First-principles data

Q: What does r²SCAN+rVV10 give for P on Mg's site in Mg3CdTe4 in P-43m (an ordered alloy)?
A: The QTAIM charge of the P atom with the defect in the +2 charge state is 0.01 e, the QTAIM charge of the P atom with the defect in the +1 charge state is 0.12 e, the QTAIM charge of the P atom with the defect in the 0 charge state is 0.02 e, the QTAIM charge of the P atom with the defect in the -1 charge state is -0.39 e and the QTAIM charge of the P atom with the defect in the -2 charge state is -0.88 e.

Task: estimate the r²SCAN result for a P interstitial in ordered Mg0.125Zn0.875Se in F-43m, #216 (atomically ordered alloy).
Answer: QTAIM charge of the P atom with the defect in the +1 charge state -0.10 e, QTAIM charge of the P atom with the defect in the 0 charge state -0.38 e and QTAIM charge of the P atom with the defect in the -1 charge state -0.55 e

Task: estimate the r²SCAN result for a P interstitial in orthorhombic yttrium trifluoride.
Answer: QTAIM charge of the P atom with the defect in the -4 charge state -1.79 e

Q: What does r²SCAN give for P on Al's site in MgAl2O4 spinel in Fd-3m?
A: The QTAIM charge of the P atom with the defect in the +2 charge state is 3.73 e and the QTAIM charge of the P atom with the defect in the 0 charge state is 2.11 e.